{"compound": "B- and P-doped silica glass with B:P:Si = 3:2:14 (simulated as Si28B6P4O75)", "system": "reaction B-O + CH3OH → B-OCH3 + H-O of one molecule with one B-O bond, one 1.37 Å bond selected for a low-lying TS, attacked B [3 O], leaving O [1 B, 1 Si], angle 125° to the bond, reactant complex", "method": "r2SCAN+rVV10", "remark": "the glass is a bond-switching model", "net Bader charge of the boron atom under attack [e]": 2.43, "leaving O Bader charge [e]": -1.63, "Bader charge on the O atom of the molecule [e]": -1.24, "q_Bader(transferred H) [e]": 0.66}